When wurtzite AlN with Mg on 8.33% of the cation sites and Si on 8.33% of the cation sites (stress-free, one quasi-random Al40Mg4Si4N48 cell, uniform polarization reversal through the layered hexagonal structure) is calculated with DFT-r2SCAN (remark: not checked against measurements), the ferroelectric switching barrier is 229.3 meV per formula unit, the energy of the polarization-reversed state with respect to the starting state, for a fixed dopant arrangement is 2.1 meV per formula unit and the half of the polarisation reversal 2P_s along the c-axis is 135.0 μC cm⁻².